Simulation summary

* c-boron arsenide, C–C complex (C_As–C_As), charge 0, Cs symmetry, local vibrational mode: the 3rd highest of 12 found about its light atoms: PBEsol at r2SCAN's lattice (remark: the structure may be metastable in r2SCAN; further local modes may be missing) harmonic wavenumber (64-site cell, one k-point) 905 cm-1
* α-cristobalite SiO2(101) with 4.9 single silanols per nm², band of the Si-O stretch of OH bonded to Si (the higher in wavenumber of 2 such; one mode per cell) at the reacting site after the step O-Hf(C5H5)2Cl* + H2O → O-Hf(C5H5)2(OH)* + HCl (earlier: HfCp2Cl2 binds at O-H and loses Cl as HCl), 1.6 nm² cell: rev-vdW-DF2 (remark: such values missed their lab check in r2SCAN+rVV10; the product may have lower forms) harmonic wavenumber 958 cm-1